Calculations on an In atom (bonded to 5 O; 3.31 Å from the defect) at an O vacancy holding two H (charge 0; as two H on metals; the missing O was bonded to 2 In and 1 Zn; nearest metals Zn at 1.9 Å, In at 2.2 Å, In at 2.4 Å, Zn at 3.2 Å and In at 3.4 Å) in amorphous In-Zn-O with In:Zn = 5:1 with r²SCAN (remark: not checked against measurements; a learned potential made the glass; the structure isn't a minimum in HSE06; with the core hole its sign may differ) yield an initial-state ΔBE(In 1s) vs. the In mean in the defect-free film of 0.24 eV and an initial-state contribution to the In 1s binding energy shift, referenced to the same atom with no defect present of 0.12 eV.
Calculations on an In atom (bonded to 6 O; to 5 O without the defect; 3.96 Å from the defect) at an O vacancy holding one H (charge +1; as H on metal; the missing O was bonded to 2 In and 2 Zn; nearest metals Zn at 2.2 Å, Zn at 2.3 Å, In at 2.3 Å, In at 2.6 Å and In at 3.0 Å) in amorphous In-Zn oxide (In:Zn = 2:1) with r²SCAN (remark: not checked against measurements; a learned potential made the glass; without the cell's charged background, about 0.2 eV higher per unit of positive charge; with the core hole its sign may differ) yield an initial-state ΔBE(In 1s) vs. the In mean in the defect-free film of -0.10 eV and an initial-state contribution to the In 1s binding energy shift, referenced to the same atom with no defect present of -0.05 eV.